Simulation summary

| compound | symmetry | functional | result |
|---|---|---|---|
| Sb3AlN3P | P3m1 | r²SCAN | cell volume per atom 20.8 Å³ per atom |
| rhombohedral Li4CaP2 | #166 | GGA-PBEsol | hole effective mass (harmonic mean over directions) 0.405 mₑ; Hill shear modulus 40.41 GPa; E_VRH 94.24 GPa; C11 115.8 GPa; C12 22.28 GPa |
| tetragonal ZnY2ScN | #123 | vdW-DF2 | cell volume per atom 21.2 Å³ per atom |
| L12 HfPt3 | #221 | LDA | density of states within about 0.2 eV of the Fermi energy 0.073 states/eV per atom |